Simulation summary

Calculations on MgF2 (100) deposited on AlAs (100) with r2SCAN+rVV10 yield an ideal work of separation of 0.873 J/m^2, a shortest interfacial contact distance of 1.75 Å and an interface dipole of -1.12 eV.